Sc<sub>5</sub>Pd<sub>4</sub>Si<sub>6</sub> in Immm was studied in r2SCAN+rVV10, where its width of the hyperbolic energy window equals 0.00 eV, its CIELAB chroma equals 1, its color coordinate L* equals 76, its CIELAB red–green component equals -1, its b* color value (+ yellow, − blue) equals 1 and its lowest principal plasma energy equals 1.56 eV.
Within r2SCAN+U, HfV2O6 in Pbcn is found to have a ρ of 6.88 g/cm3 and an energy relative to the most stable decomposition products of 19 meV/atom.
Within r2SCAN+rVV10, CaBi<sub>2</sub>Se<sub>4</sub> in R-3m is found to have a lattice thermal conductivity along the c axis at 300 K (BTE, r2SCAN) of 0.93 W/mK, a MFP below which phonons contribute 50% of κ<sub>lat</sub> at 300 K (r²SCAN, BTE) of 24.3 nm, a directionally averaged lattice thermal conductivity κ<sub>l</sub> at 300 K for a monoisotopic composition (Peierls–Boltzmann equation, r2SCAN) of 2.43 W/mK and a τ<sub>4ph</sub>⁻¹/τ<sub>tot</sub>⁻¹ for heat-carrying modes (r2SCAN-BTE, T = 300 K) of 7.5 %.
Within r2SCAN+rVV10, Bi<sub>2</sub>ScSe<sub>4</sub>Cl in C2/m is found to have a r2SCAN Boltzmann-transport lattice thermal conductivity κ<sub>l</sub> along the best-conducting direction at 300 K of 1.63 W/mK.
Within r2SCAN+U, Y2MnFeO6 in P21/c is found to have a shear modulus of 78 GPa.
Within derived from Eliashberg theory (on r2SCAN's linear response, with PBEsol's spin-orbit correction), Sc<sub>4</sub>OsPt<sub>3</sub> in Im-3m (spin-orbit: if heavy) is found to have a pair-breaking current density in the absence of defects of 0.00 MA/cm².
SrZrO<sub>3</sub> (strontium zirconium oxide) in Pnma (gap: HSE06, wavelength: 589, thickness: 500) was studied in r2SCAN with independent particles and HSE06's gap, where its difference in optical absorption threshold between polarizations equals 0.03 eV, its abs. coeff. (589 nm) equals 0.00 per μm, its theoretical maximum solar cell efficiency for a film 500 nm thick equals 0.0 %, its high-frequency dielectric constant ε<sub>∞</sub> in the independent-particle approximation equals 3.93 and its Abbe number V<sub>d</sub> equals 38.6.
Within r2SCAN+rVV10, the (010) surface of SrS<sub>3</sub> (strontium trisulfide) in Aea2 is found to have an E<sub>vac</sub> − E<sub>VBM</sub> of 5.03 eV.
Within r2SCAN+DMFT at 600 K with a fixed double counting, paramagnetic, with an assumed rate for phonons, Fe5Sn in P-3m1 is found to have a ρ(T = 600 K) calculated within DMFT of 138 μΩ-cm and a paramagnetic-state thermoelectric power at 600 K from dynamical mean-field theory of -1 uV/K.
The (100) surface of CaBeSe2 in Fdd2 was studied in r2SCAN, where its surface energy equals 0.32 J/m2.
Er<sub>7</sub>FeI<sub>12</sub> in R-3 was studied in r2SCAN, where its shear modulus equals 12 GPa and its elastic modulus (E) equals 30 GPa.
ZnSnAsP in I2<sub>1</sub>2<sub>1</sub>2<sub>1</sub> (temperature: 300, mass of: Zn, mass: 184.0) was studied in Boltzmann equation in the hybrid HSE06, with Zn's mass set to 184, where its direction-averaged lattice thermal conductivity κ<sub>lat</sub> at 300 K from the HSE06 phonon BTE with one element's atomic mass altered equals 13.81 W/mK, its largest principal value of the HSE06 BTE lattice thermal conductivity tensor at 300 K after mass substitution on one element equals 14.13 W/mK, its HSE06 Boltzmann-transport lattice thermal conductivity κ<sub>l</sub> along the poorest-conducting direction at 300 K after mass substitution on one element equals 13.38 W/mK, its ratio of maximum to minimum directional lattice thermal conductivity at 300 K from the Boltzmann transport equation with HSE06 and a modified atomic mass for one element equals 1.06, its average isotopically pure lattice thermal conductivity at 300 K (BTE, HSE06, atomic mass of one element changed) equals 14.86 W/mK and its phonon ⟨Γ/ω⟩ at 300 K (HSE06, BTE, modified mass for one element) equals 0.60 %.
Within HSE06, LaCuOTe (lanthanum copper oxytelluride) in P4/nmm (temperature: 300) is found to have a Tr(κ<sub>L</sub>)/3 of the isotope-pure crystal at 300 K from the phonon Boltzmann equation with HSE06 of 1.51 W/mK, a fractional four-phonon scattering rate Γ<sub>4</sub>/Γ<sub>tot</sub> of heat-carrying phonons at 300 K from the HSE06 Boltzmann transport equation (BTE) of 26.0 % and a MFP below which phonons contribute 50% of κ<sub>lat</sub> at 300 K (HSE06, BTE) of 2.9 nm.
Within r2SCANh, Th<sub>2</sub>N<sub>2</sub>Te in I4/mmm is found to have a ΔE<sub>f</sub> of -2.13 eV atom⁻¹.
ordered PdIn<sub>0.5</sub>Al<sub>0.5</sub> in Fm-3m was studied in r2SCAN, where its incompressibility equals 152 GPa.
Li<sub>2</sub>SnSe<sub>3</sub> in Cc was studied in r2SCAN+rVV10, where its net magnetic moment μ equals 0.00 μ_B/atom.
Ga<sub>2</sub>CrTe<sub>4</sub> in P-3m1 was studied in r2SCAN, where its incompressibility equals 23 GPa.
Within r2SCAN, Nb<sub>5</sub>B<sub>6</sub> in Cmmm is found to have a volume of 10.8 A^3/atom.
Within r2SCAN, Zr<sub>4</sub>TlC<sub>2</sub> in Cmcm is found to have a ΔE<sub>f</sub> of -0.66 eV atom⁻¹.
Sc<sub>7</sub>Ru<sub>2</sub>Te<sub>2</sub> in Imm2 (temperature: 300) was studied in PBEsol, where its relative contribution of four-phonon processes to the scattering of heat-carrying modes at 300 K, from the Boltzmann transport equation with the PBEsol functional equals 6.4 % and its Λ<sub>50</sub> (PBEsol phonon BTE, 300 K) equals 36.4 nm.
Within r2SCAN, Mn<sub>4</sub>FeGe<sub>3</sub> in P-31m is found to have a shear modulus of 60 GPa and an elastic modulus (E) of 152 GPa.
Within Boltzmann equation in r2SCAN+U, CaCu<sub>3</sub>Sn<sub>4</sub>O<sub>12</sub> in Im-3 is found to have an average frequency-normalised phonon broadening at 300 K from r2SCAN+U Boltzmann transport calculations of 2.48 %.
Within r2SCAN+U, Cu<sub>2</sub>CdO<sub>4</sub> in I4<sub>1</sub>/a is found to have a κ<sub>L</sub> along a at 300 K (BTE, r2SCAN+U) of 8.50 W/mK, a r2SCAN+U phonon thermal conductivity in the b direction at 300 K from the Boltzmann transport equation of 8.50 W/mK, a κ<sub>L</sub> along c at 300 K (r2SCAN+U, phonon BTE) of 10.73 W/mK, a phonon thermal conductivity κ<sub>ph</sub> in the direction where it is highest, from the Boltzmann equation with r2SCAN+U at 300 K of 10.73 W/mK, a Λ<sub>50</sub> (r2SCAN+U phonon BTE, 300 K) of 49.3 nm and an average lattice thermal conductivity of the isotopically pure crystal at 300 K (BTE, r2SCAN+U) of 9.36 W/mK.
ZrRhCu in Cmcm was studied in r2SCAN, where its width of the hyperbolic energy window equals 0.00 eV, its CIELAB chroma equals 2, its color coordinate L* equals 78, its CIELAB red–green component equals 1, its b* color value (+ yellow, − blue) equals 1 and its lowest principal plasma energy equals 3.65 eV.